DFT results

According to rev-vdW-DF2, the dissociation of Al(CH₃CH(CH₂)CH₃)Br* into AlBr* and CH₃CH(CH₂)CH₃* on Al/Sc-terminated Al₃Sc(111) has a d(Al–C) at the transition state for the bond being cleaved of 2.66 angstrom, a magnitude of the TS imaginary frequency with the slab atoms held fixed of 80 cm-1, a net QTAIM charge on the adsorbate in the transition state of -1.03 e and a ZPVE correction to the forward barrier height of -0.04 eV.